First-principles data

AgInGe<sub>2</sub>As<sub>4</sub> (space group I-4) by r2SCAN → theoretical VBM–CBM gap 0.00 eV
ZrTiVMn<sub>3</sub> (space group R3m), double counting: fixed, bands: pbesol, kelvin: 600 by PBEsol+DMFT at 600 K with a fixed double counting, paramagnetic → DMFT gap in the paramagnetic phase 0.0 eV, mass enhancement m*/m from DFT+DMFT 2.12, linear specific-heat coefficient γ (DMFT, per f.u.) 50.0 mJ/(mol K²), largest long-lived local moment along one axis in paramagnetic DMFT 1.10 μB, largest DMFT instantaneous on-site magnetic moment (z component) 2.40 μB
SnMo2O7 (space group P21/c) by r²SCAN+rVV10 → ΔH<sub>f</sub> -2.05 eV per atom
TaIr<sub>2</sub> (space group I4<sub>1</sub>/amd) by r2SCAN → cell volume per atom 15.2 Å3/atom
FeCo<sub>2</sub>Al<sub>3</sub> (space group P4/mmm) by r2SCAN → ΔH<sub>f</sub> -0.43 eV per atom
CuZr<sub>2</sub>MoN<sub>4</sub> (space group P-1) by r2SCAN → ΔH<sub>f</sub> -1.12 eV per atom
Ni<sub>2</sub>CuC<sub>2</sub> (space group R-3m) by r2SCAN → largest atomic magnetic moment 0.80 μB, magnetisation μ<sub>0M</sub> 0.00 T, absolute value of the spin polarization at E<sub>F</sub> 0.00 %, energy advantage of parallel spin alignment over the best alternative arrangement -8 meV per magnetic atom
Zr<sub>5</sub>TiN<sub>2</sub> (space group P-6m2) by r2SCAN (remark: the magnetic order is undecided) → magnetization M 0.05 μB per atom
Mn<sub>6</sub>GaGe (space group P-6m2) by r2SCAN → largest atomic magnetic moment 3.69 μB, magnetisation μ<sub>0M</sub> 0.61 T, absolute value of the spin polarization at E<sub>F</sub> 32 %, energy advantage of parallel spin alignment over the best alternative arrangement -86 meV per magnetic atom
Li<sub>6</sub>Ni<sub>2</sub>CuN<sub>3</sub> (space group P-3m1) by r2SCAN → density 3.44 g/cm^3, energy above the convex hull of competing phases 13 meV per atom, atomisation energy per atom 3.47 eV per atom, DOS at the Fermi level 0.06 per eV per atom
CaLuV2O6 (space group P21) by r²SCAN+U (remark: the magnetic order is undecided) → largest atomic magnetic moment 1.39 μB, magnetisation μ<sub>0M</sub> 0.32 T, energy advantage of parallel spin alignment over the best alternative arrangement 1 meV per magnetic atom
Sc<sub>2</sub>WFeOs<sub>4</sub>B<sub>2</sub> (space group P4/mbm) by r2SCAN → ΔH<sub>f</sub> -0.46 eV per atom